First-principles data

CrVP2Se8 (C2, no. 5), ultrathin sheet, number of layers: 2 / rVV10 / work function: 5.16 eV
CrPSe4 (C2/m), sheet, 1 layer / rev-vdW-DF2 / mean distance to the nearest neighbour: 2.287 Å / height between the outermost atoms: 3.864 Å / lattice constant a: 7.527 Å / lattice constant b: 11.59 Å
ordered Sn0.25Ge0.75Se0.5Te0.5 (Cm, no. 8) / LDA / mean electron mass: 0.33 m_e
YGa4InN6 (P3m1, no. 156), As incorporated on the N sublattice (site 3 of 6), on 1 of 18 sublattice sites / PBE0@PBE / calculated widest gap near the Fermi level: 2.503 eV / calculated gap between filled and empty levels: 2.503 eV
Sn3NbS6Se2 (P-3m1, no. 164), Br incorporated on the Se sublattice, on 1 of 6 sublattice sites / PBE+D3(BJ) / substitution energy: -0.48 eV
ordered Ge0.5Si0.5O2 (110) surface (C222_1, no. 20), 10.2 Å thick film / PBE+D3 (remark: doubtful: it includes the strain energy of another functional's geometry) / surface energy: 1.02 J/m2
Al5PAs4 (Imm2), (100) surface, 8.0 Å film / r2SCAN / electron affinity: 4.16 eV
fergusonite NbYO4 (C2/c, no. 15) / PBEsol / mean electronic relative permittivity: 4.923 / long-wavelength refractive index (mean over directions): 2.219
Al3Pd4Si (R3, no. 146) / PBE (remark: doubtful) / density of states within about 0.4 eV of the Fermi level: 0.218 states/eV per atom
HfSSe (Cm, no. 8), ultrathin sheet, number of layers: 2 / r²SCAN+D3(BJ) (remark: doubtful) / hole mass (harmonic mean over directions): 0.228 m_e
ordered Hf0.75Zr0.25Se2, ultrathin sheet / GLLB-SC (remark: doubtful: the result may have an error that comes from the set-up or the analysis) / mean electron mass: 0.41 m_e
NaLi5P2 (P3m1), (11-20) surface, 8.6 Å film / LDA / electron affinity: 2.73 eV
CsKPtC2 (P3m1) / r2SCAN (remark: doubtful: it includes the strain energy of another functional's geometry) / energy of mixing from Cs2PtC2 and K2PtC2 in the P-3m1 structure: 25.50 meV/atom
Al4Y3LaO12 (Im-3m, no. 229) / PBEsol / density: 5.798 g/cm³ / mean distance to the nearest neighbour: 1.999 Å / lattice constant a: 7.393 Å / mean distance from La to its 12 nearest neighbours: 2.640 Å / mean distance from Y to its 12 nearest neighbours: 2.605 Å
ordered AlAs0.75P0.25 (P-43m, no. 215) / PET-MAD-S 1.6+D3(BJ) (machine-learned potential) / volume: 22.0 Å³/atom
HfTaC2 (R-3m), N substituting for C, 12.5% N / LDA / density of states within about 0.4 eV of the Fermi level: 0.268 states/eV per atom